r2SCAN+rVV10 predicts that the reaction Si-O + NH3 → Si-NH2 + H-O of one molecule with one Si-O bond in a-Zn2SiO4 (at a 1.63 Å Si–O bond taken as representative, attacked Si coordinated to 4 O, leaving O to 1 Si and 2 Zn at angles of 124° and 129° to the bond, IS with the molecule adjacent) (remark: a learned potential made the glass; other bonds change too) has a Bader charge of the attacked Si of 3.22 e, a Bader charge of the leaving O of -1.47 e, a Bader charge of the molecule's N of -1.28 e and a Bader charge of the transferred H of 0.46 e.